DFT results

According to LDA, CrCo4Ga3 (P4/mmm) has a N(E) within ~0.2 eV of E_F of 0.735 states/eV per atom, a DOS spin polarization near E_F of 55.35 %, a Voigt–Reuss–Hill shear modulus of 75.59 GPa, a Young's modulus (Voigt–Reuss–Hill average) of 204.2 GPa, a C11 of 276.2 GPa and a C12 of 194.5 GPa.
At the OFR2 level, PdSn4 (Ccce) (under biaxial strain of +1% in the (001) plane) (remark: doubtful) shows a N(E) within ~0.2 eV of E_F of 0.396 states/eV per atom.
According to PBEsol, Ti2Co3Ni2Al3 (P4mm) has a N(E) within ~0.2 eV of E_F of 0.754 states/eV per atom, a DOS spin polarization near E_F of 3.40 % and a largest atomic spin magnetic moment of 0.457 Bohr magnetons.
According to r2SCAN+D3(BJ), A15 V3Pd (strained +3.38% in shear between [001] and [110]) has a N(E) within ~0.2 eV of E_F of 1.480 states/eV per atom, a strain energy of 3.354 meV atom⁻¹ and a stress in shear of 2.435 GPa.
According to r2SCAN, LaPtAlO6 (P312) has a N(E) within ~0.2 eV of E_F of 0.894 states/eV per atom.
At the HSE06 level, CsCl-type SnTe (at p = 8 GPa) shows a N(E) within ~0.2 eV of E_F of 0.551 states/eV per atom and a mean carrier speed at the Fermi energy of 10.49 10⁵ m/s.
According to LDA, ZrTa3C3Si (R3m) has a N(E) within ~0.2 eV of E_F of 0.482 states/eV per atom.
According to r2SCAN+D3(BJ), SnCuO2 (P2_1/m) has a N(E) within ~0.2 eV of E_F of 0.436 states/eV per atom.
At the r2SCAN level, TiAuB (P-3m1) shows a N(E) within ~0.2 eV of E_F of 0.383 states/eV per atom.
According to HSE06, Au2Al3 (P-3m1) has a N(E) within ~0.2 eV of E_F of 0.251 states/eV per atom.
According to HSE06, Sr5Ag (P4/mmm) (under biaxial strain of +1% in the (100) plane) has a N(E) within ~0.2 eV of E_F of 0.960 states/eV per atom, a strain energy of 1.106 meV atom⁻¹ and a mean in-plane normal stress in the tension-positive convention of 0.319 GPa.
According to PBEsol, LaPd2Al2 (P4/nmm) (under biaxial strain of +1.5% in the (001) plane) (remark: doubtful) has a N(E) within ~0.2 eV of E_F of 0.654 states/eV per atom.